According to GLLB-SC, a sheet of Hf2ZrS2Se4 in C2/m (2 layers) has a reciprocal of the direction-averaged inverse hole effective mass of 0.237 m_0.
According to r2SCAN, the LaPd2GaGe (100) surface in P4/nmm (film thickness 6.5 Å) has an electronic density of states near the Fermi level (within about 0.2 eV) of 0.648 states/eV per atom.
According to SG4, a neutral Cu vacancy (site 3 of 3) in Pd3Cu5 in Cmmm (32-atom cell) has an electronic density of states near the Fermi level (within about 0.4 eV) of 0.608 states/eV per atom.
At the PBEsol level, Be on the Ni site (Be_Ni) (site 1 of 2) in SrNi4O8 in R-3m (substituted fraction x = 1/8) shows a lattice parameter along the a axis of 5.567 Å, a c lattice constant of 17.57 Å, a mean distance between the dopant and its 6 nearest neighbours of 1.858 Å and a ΔV_atom/V_atom of -3.128 %.
At the v2-sregTM level, the Hf4SbAsP2 (11-20) surface in P-6m2 (film thickness 9.3 Å) shows a work function of 4.09 eV.
At the optB88-vdW level, the neutral Cs vacancy (V_Cs) in Cs2ZrCl4Br2 in C2/m (36-site supercell) shows a net spin magnetisation per cell of 1.002 μB and a maximum local spin moment of 0.076 μB.
At the PBEsol level, the Rh2Ni (10-10) surface in P-3m1 (film thickness 4.6 Å) shows a total magnetic moment per atom of 0.23 Bohr magnetons per atom.
According to HSE06, the ZrMo4 (100) surface in I4/m (film thickness 14.3 Å) has a calculated band-gap energy of 0.00 eV.
According to vdW-DF-C09, a thin film exposing the (010) face of IrNiO4 (film thickness ca. 12 Å, Miller indices {110} referred to the underlying tetragonal lattice) has a calculated band-gap energy of 0.00 eV.
According to r²SCAN+SOC, the neutral C vacancy (V_C) in Ti4C2PSe in P-6m2 (32-site supercell) has an electronic density of states near the Fermi level (within about 0.4 eV) of 0.439 states/eV per atom.
At the PET-OMat-S (machine-learned potential) level, the FeSeS (001) surface in P213 (film thickness 11.0 Å) shows a surface energy per unit area of 0.85 J/m^2.
At the HSE06 level, Sr3TiRuO7 in I4mm (remark: doubtful: the run may have ended in a false, metastable or unconverged electronic or spin state) shows an electronic density of states near the Fermi level (within about 0.4 eV) of 0.084 states/eV per atom and a spin polarisation near the Fermi level of -99.70 %.
According to HSE06, CoTeBr in R3m has a calculated band-gap energy of 1.49 eV.
According to OFR2, the gamma-MoNi3 (001) surface (film thickness 13.2 Å) (remark: doubtful: it includes the strain energy of another functional's geometry) has a surface energy per unit area of 2.91 J/m^2.
According to SCAN, RbO4I in I41/a has a calculated band-gap energy of 3.27 eV.
According to PBEsol, N substituting for C (site 2 of 3) in NbSi4C5 in I-4m2 (1 in 25) has an electronic density of states near the Fermi level (within about 0.4 eV) of 0.306 states/eV per atom.
According to PBEsol, Bi on the Sn site (Bi_Sn) (next to 3 Ni and 3 Pd) in PdAuNiSn2 in P3m1 (substituted fraction x = 1/12) has a substitution energy of 0.89 eV.
At the r2SCAN level, Cs2K2SnGeF12 in C2 shows an E_f of -2.96 eV per atom.
At the PET-OMAD-S+D3(BJ) (machine-learned potential) level, Zn substituting for Cd in BeCd2O3 in Cmc21 (1 in 16) shows a substitution energy of -0.74 eV.
At the PBEsol level, W6Nb5MoPt4 in I-42m shows an electronic density of states near the Fermi level (within about 0.4 eV) of 1.003 states/eV per atom.
According to PBEsol, Co4Ni3Cu3 in P3m1 has an electronic density of states near the Fermi level (within about 0.4 eV) of 0.977 states/eV per atom, a spin polarisation near the Fermi level of -59.91 % and a maximum local spin moment of 1.689 μB.
At the r2SCAN level, the (11-20) surface of FrKI2 in R-3m (13.0 Å film) shows a surface energy per unit area of 0.17 J/m^2.
At the SOGGA level, the CsVSSe2 (100) surface in P-1 (film thickness 10.9 Å) shows an ionization potential (IP) of 3.83 eV.
At the HSE12s level, Zr4GeP2 in P21/m shows an electronic density of states near the Fermi level (within about 0.4 eV) of 0.377 states/eV per atom.